r2SCAN+rVV10 with HSE06 band edges predicts that Cr(110) on ZnO(10−10) (wurtzite structure) has an electron barrier of -0.21 eV. r2SCAN+rVV10 with HSE06 band edges gives a LaMg3(100)/IrAs3(100) Schottky contact (remark: this method failed a lab check: a barrier's change between two metals on one substrate) an electron barrier of 1.03 eV and a hole barrier of -0.30 eV. r2SCAN+rVV10 with HSE06 band edges gives a VTe2 contact to monolayer MoSe2 (remark: this method failed a lab check: a barrier's change between two contacts, against spectra) an electron barrier of 1.037 eV and a hole barrier of 0.768 eV. r2SCAN with hybrid band edges predicts that a-Ba0.7B0.3O1.15 in contact with Si (remark: a learned potential made the glass; this method failed its lab check) has an electron barrier of 1.39 eV and a hole barrier of 2.564 eV. r2SCAN+rVV10 with HSE06 band edges gives a Cu2GeTe3(010)/CuCl(110) Schottky contact (remark: this method failed a lab check: a barrier's change between two metals on one substrate) an electron barrier of 1.48 eV and a hole barrier of 0.89 eV. r2SCAN+rVV10 with HSE06 band edges gives CuAu(101) on Ca-ended CaSnO3(010) (orthorhombic perovskite structure) an electron barrier of 0.90 eV. r2SCAN with HSE06 band edges gives LaNi5 on 4H-SiC(000-1) (remark: this method failed its lab check) an electron barrier of 1.13 eV and a hole barrier of 2.01 eV. r2SCAN with HSE06 band edges gives AlGaAs2(001) covered by V (remark: this method failed a lab check: a barrier's change between two contacts on one III–V crystal; this method failed a lab check: a barrier's change between two nitrides or other such compounds on Si or Ge) an electron barrier of 1.06 eV and a hole barrier of 0.68 eV. r2SCAN gives interfacial Ge impurity on an silicon lattice site, TiC(111) on 4H-SiC(000-1) (areal density 3.05 × 10¹⁴ cm⁻²) (remark: the cell has a built-in field; an idealized interface; this method failed its lab check on Si and Ge) an electron barrier of 0.40 eV and a hole barrier of 2.20 eV. r2SCAN+rVV10 with HSE06 band edges predicts that a TaSb2(10-1)/RuAs2(010) Schottky contact (remark: this method failed a lab check: a barrier's change between two metals on one substrate) has an electron barrier of 0.05 eV and a hole barrier of 0.95 eV. r2SCAN with HSE06 band edges predicts that 4H-SiC(0001) covered by ReO3 (remark: this method failed its lab check) has an electron barrier of 1.88 eV and a hole barrier of 1.25 eV. r2SCAN with HSE06 band edges predicts that InP(100) covered by CaSi (remark: this method failed a lab check: a barrier's change between two contacts on one III–V crystal; this method failed a lab check: a barrier's change between two nitrides or other such compounds on Si or Ge) has an electron barrier of 0.12 eV and a hole barrier of 1.21 eV. r2SCAN with HSE06 band edges gives AlGaN2(000-1) covered by TiSb2 (remark: this method failed its lab check) an electron barrier of 1.37 eV and a hole barrier of 2.81 eV. r2SCAN+rVV10 with HSE06 band edges predicts that a Cu3Al(100)/ZnSe(110) Schottky contact (remark: this method failed a lab check: a barrier's change between two metals on one substrate) has an electron barrier of 0.78 eV and a hole barrier of 1.57 eV. r2SCAN with HSE06 band edges predicts that c-BN(001) covered by Zr2Si (remark: this method failed its lab check) has an electron barrier of 2.92 eV and a hole barrier of 2.86 eV. r2SCAN+rVV10 with HSE06 band edges gives a cubic TaN(100)/RbErS2(10-14) Schottky contact (remark: this method failed a lab check: a barrier's change between two metals on one substrate; 4f levels left out) an electron barrier of 0.77 eV and a hole barrier of 2.39 eV. r2SCAN+rVV10 with HSE06 band edges gives a TaC(100)/CaSc2O4(001) Schottky contact (remark: this method failed a lab check: a barrier's change between two metals on one substrate) an electron barrier of 1.34 eV and a hole barrier of 3.86 eV. r2SCAN with hybrid band edges gives a-Sc0.8Hf0.2O1.6 in contact with GaN (remark: a learned potential made the glass; this method failed a lab check: barrier for electrons) an electron barrier of 1.687 eV. r2SCAN with HSE06 band edges gives AgZn on Si(001) (remark: this method failed its lab check) an electron barrier of 0.67 eV and a hole barrier of 0.45 eV. r2SCAN+rVV10 with HSE06 band edges gives I4/m Ta4N5(001) on P2/c GdTaO4(11-1) (remark: this method failed a lab check: a barrier's change between two metals on one substrate; 4f levels left out) an electron barrier of 0.97 eV and a hole barrier of 4.64 eV. r2SCAN with HSE06 band edges gives AlSb(001) covered by Ti2Pd3 (remark: this method failed its lab check) an electron barrier of 1.04 eV and a hole barrier of 0.53 eV. r2SCAN with HSE06 band edges predicts that Si(111) covered by SrSi, with Ti segregated at the interface (remark: this method failed its lab check) has an electron barrier of 0.35 eV and a hole barrier of 0.77 eV. r2SCAN+rVV10 with HSE06 band edges predicts that a PtIn2(110)/cubic LaAlO3(110) Schottky contact (remark: this method failed a lab check: a barrier's change between two metals on one substrate) has an electron barrier of 1.30 eV and a hole barrier of 3.57 eV. r2SCAN with HSE06 band edges gives diamond(110) covered by LaPd5 (remark: this method failed its lab check) an electron barrier of 3.97 eV and a hole barrier of 1.33 eV.